Simulation summary

W7Cr6 (R-3m), (10-11) surface, 12.4 Å film / HISS (remark: doubtful: it includes the strain energy of another functional's geometry) / surface energy γ 3.56 J m⁻²
tetradymite (Bi2Te2S) (R-3m) / LDA / computed energy separation between the highest filled and lowest empty states 0.055 eV
In3MgBa (I-4m2), (100) surface plane, film thickness 7.2 Å / r²SCAN / surface energy γ 0.76 J m⁻²
Al3Cu2Sr4 (C2/m), (110) surface plane, film thickness 11.7 Å / HSEsol / vacuum work function 2.43 eV
Ni4Hf8AsP3 (Cm) / HSE06 / electronic density of states near the Fermi level (within about 0.4 eV) 0.418 states/eV per atom / enthalpy of mixing ΔH_mix from the P21/m end members Hf2NiP and Hf2NiAs 2.287 meV atom⁻¹
Cs2Li3At5 (C2/m) / PET-MAD-S 1.6 (machine-learned potential) (remark: doubtful: it relaxed to a cell whose proportions differ from the given one's by over 8%) / volume per atom 44.4 Å³ per atom
Y8RuCu2 (C2/m) / MACE-MPA-0 (machine-learned potential) / volume per atom 25.9 Å³ per atom
Au12Ge (Im-3), (001) surface plane, film thickness 7.7 Å / HSE06 / vacuum work function 4.88 eV
Ca2CuO3 (Immm), Cl substituting for O (next to 2 Cu), 1 in 15 / PBEsol / energy of substitution 2.95 eV
BiInO4 (P2/c), substitutional chlorine on the oxygen site (Cl_O) (next to 2 Bi and 1 In), 1 out of 16 / TASK / computed largest spacing between adjacent energy levels near the Fermi level 2.399 eV / computed energy separation between the highest filled and lowest empty states 0.000 eV
Ga2Rh3Mn (P-3m1), (11-20) surface plane, film thickness 4.2 Å / HSEsol / computed band gap 0.00 eV
Ga2In3AsSb4 (Cm), (010) surface plane, film thickness 6.7 Å / r²SCAN / surface energy γ 0.52 J m⁻²